Q: What does r²SCAN give for Ni₂Zr₂Hf₃ (C2/c)?
A: The crystal density is 10.15 g/cc, the energy relative to competing phases is 73 meV atom⁻¹, the cohesion energy is 5.91 eV/atom and the DOS(E_F) is 0.85 per eV per atom.

Q: What does r²SCAN give for NbIn₈Sc₇F₄₈ (R3̄)?
A: The crystal density is 3.82 g/cc, the energy relative to competing phases is 21 meV atom⁻¹ and the cohesion energy is 4.95 eV/atom.

Q: What does r²SCAN give for ordered ZnTe₀.₈₇₅S₀.₁₂₅(211) surface (F4̄3m) (remark: may be polar)?
A: The specific surface energy is 0.55 J/m^2.

Task: estimate the r²SCAN result for RuNbTa₂(211) surface (Fm3̄m).
Answer: specific surface energy 2.96 J/m^2